First-principles data

## MoSn2 in P6222, 119Sn Mössbauer spectrum
r²SCAN results
mean isomer shift against CaSnO3 or SnO2: 1.97 mm/s

## GaAg3Br2F6 in C2/m
r²SCAN results
nearest neighbours (Ga–F): 1.86 Å
nearest neighbours (Ag–F): 2.42 Å
nearest neighbours (Ag–Br): 2.53 Å